DFT results

As measured, S3Sb2 (Pnma) has a band gap of 1.7 eV (orthorhombic, 300 K). At the PBEsol0 level, stibnite S3Sb2 (No. 62) shows a calculated band gap Eg of 2.59 eV.
At the WC level, GaRhRuZr (No. 216) shows a calculated band gap Eg of 0.00 eV.
According to DFT-LDA, Rh3Ag (Cmmm) (on the lattice of Pd3Ag) has a calculated band gap Eg of 0.00 eV.
At the HSE06 hybrid DFT level, Mg2HgZnS4 (P3m1) (at 4 GPa) shows a calculated band gap Eg of 2.29 eV.
According to DFT (PBEsol), AuCaPSr (No. 216) has a calculated band gap Eg of 0.39 eV.
According to revPBE0, I5KLi3Tl (No. 8) has a calculated band gap Eg of 5.23 eV.
At the HSE06 hybrid DFT level, B2 PdAl (Pm-3m) shows a calculated band gap Eg of 0.00 eV.
At the DFT (PBEsol) level, CoIr2Ni (No. 12) (under uniaxial strain of +0.75% in the [100] direction) shows a calculated band gap Eg of 0.00 eV.
According to AM05, MoTa8W3 (No. 71) has a calculated band gap Eg of 0.00 eV.
Experimentally, unstrained Mg2Si (cubic, Fm-3m) has a band gap of 0.77 eV. According to B3LYP, β-Mg2Si (+3% equibiaxial strain in (110)) has a calculated band gap Eg of 0.99 eV.
At the HSE06 hybrid DFT level, F6GaInKNa (No. 216) (+4.5% shear, axes [001] and [110]) shows a calculated band gap Eg of 5.08 eV.
According to HSE12s+SOC, VPt (P4/mmm) (+2% biaxial strain in the (001) plane) has a calculated band gap Eg of 0.00 eV.